Simulation summary

Task: estimate the DFT-PBEsol result for Sc2LaCs3S6 [Cm].
Answer: formation energy from the elements -1.79 eV per atom

Q: What does rev-vdW-DF2 give for Fe7CoN2 [I4/mmm] (remark: doubtful: it includes the strain energy of another functional's geometry)?
A: The formation energy from the elements is -0.07 eV per atom.

Q: What does PET-OMAD-S (machine-learned potential) give for HfIrRhSn [I-4m2]?
A: The formation energy from the elements is -0.73 eV per atom.

Q: What does DFT (r2SCAN) give for Y2TeSe3 [P-4m2] (remark: doubtful: it includes the strain energy of another functional's geometry)?
A: The formation energy from the elements is -1.67 eV per atom.

Task: estimate the mBEEF result for TaB2F8 [C2/m] (remark: doubtful: it includes the strain energy of another functional's geometry).
Answer: formation energy from the elements -2.43 eV per atom

Q: What does r²SCAN+SOC give for Pd2AgCu3 [P4/mmm]?
A: The formation energy from the elements is -0.07 eV per atom.

Task: estimate the DFT (r2SCAN) result for TaTiPd2Cu2Al2 [P-4m2].
Answer: formation energy from the elements -0.44 eV per atom

Task: estimate the WC result for Ta2TiC2 [Immm].
Answer: formation energy from the elements -0.70 eV per atom

Task: estimate the DFT (r2SCAN) result for Hf3ScTi4As4 [I4mm].
Answer: formation energy from the elements -1.04 eV per atom

Task: estimate the DFT (r2SCAN) result for CuMo3 [Immm].
Answer: formation energy from the elements 0.27 eV per atom

Task: estimate the SCAN result for Sn3Fe6Ti2Hf [Immm] (remark: doubtful: it includes the strain energy of another functional's geometry).
Answer: formation energy from the elements -0.23 eV per atom

Task: estimate the r²SCAN-L result for LaYCo [Immm].
Answer: formation energy from the elements -0.09 eV per atom

Q: What does DFT (r2SCAN) give for L10 PtV?
A: The formation energy from the elements is -0.62 eV per atom.

Task: estimate the DFT (r2SCAN) result for AlInCu2Te2Se2 [P1].
Answer: formation energy from the elements -0.51 eV per atom

Q: What does optPBE-vdW give for BaAgAuTe2 [Cmme]?
A: The formation energy from the elements is -0.73 eV per atom.

Task: estimate the DFT-PBEsol result for Bi2Ca5O2 [P4/mmm].
Answer: formation energy from the elements -1.84 eV per atom

Task: estimate the hybrid DFT (HSE06) result for ZnPdAu2 [P4/mmm].
Answer: formation energy from the elements -0.25 eV per atom

Task: estimate the DFT (r2SCAN) result for LaSr [P-6m2].
Answer: formation energy from the elements 0.16 eV per atom

Task: estimate the revTPSS result for BeCd2SeTe2 [P3m1].
Answer: formation energy from the elements -0.39 eV per atom

Task: estimate the DFT (r2SCAN) result for Na2ThAs2 [P-3m1].
Answer: formation energy from the elements -1.06 eV per atom

Q: What does DFT (r2SCAN) give for BiSn2SbSe5 [Cm]?
A: The formation energy from the elements is -0.34 eV per atom.

Task: estimate the DFT (r2SCAN) result for Al3Pd6Nb2Ta [Cmmm].
Answer: formation energy from the elements -0.62 eV per atom

Q: What does DFT-PBEsol give for Al2In3Sb2As3 [R3m]?
A: The formation energy from the elements is -0.16 eV per atom.

Task: estimate the DFT (LDA) result for Cu2HfP2 [P-3m1].
Answer: formation energy from the elements -0.68 eV per atom

Task: estimate the SCAN result for ZnHg2PbTe4 [Pmm2] (remark: doubtful: it includes the strain energy of another functional's geometry).
Answer: formation energy from the elements -0.22 eV per atom

Q: What does r²SCAN+D3(BJ) give for ordered Al0.5Ga0.5Te [Cm]?
A: The formation energy from the elements is -0.44 eV per atom.

Q: What does rev-vdW-DF2 give for CaSrNI [P-3m1]?
A: The formation energy from the elements is -1.39 eV per atom.

Q: What does DFT-PBEsol give for CoInF6 [R-3]?
A: The formation energy from the elements is -2.08 eV per atom.

Q: What does HSE06+D3(BJ) give for Pt2SnS2TeSe3 [Cm]?
A: The formation energy from the elements is -0.52 eV per atom.

Q: What does PET-MAD-S 1.6+D3(BJ) (machine-learned potential) give for InAl4As4Sb [R3m]?
A: The formation energy from the elements is -0.44 eV per atom.

Task: estimate the LAK result for NbTaSc2Ge2 [P-4m2].
Answer: formation energy from the elements -0.62 eV per atom

Task: estimate the PET-OMat-S (machine-learned potential) result for AlGa2AgY [I-4m2].
Answer: formation energy from the elements -0.44 eV per atom